First-principles data

Ir(PF$_3$)$_4$ adsorbed on P-precovered Ir(111) with 5.0 P atoms per nm², 1.61 nm² cell
functional: r2SCAN+rVV10//rev-vdW-DF2
remark: the same calculation in rev-vdW-DF2 missed its lab check on clean surfaces; an adsorbed state may be short-lived; the clean surface was searched harder than the layer
change in adsorbate binding energy from the clean surface (positive = weakened, negative = strengthened): 1.23 eV

Ru(cod)(CO)3 adsorbed on Ru(0001) precovered with 1.3 cod per nm², 1.59 nm² cell, cod: 1,5-cyclooctadiene
functional: rev-vdW-DF2
remark: this method missed its lab check on clean surfaces; an adsorbed state may be short-lived; a ligand is bound by another atom than usual
change in adsorbate binding energy from the clean surface (positive = weakened, negative = strengthened): -0.03 eV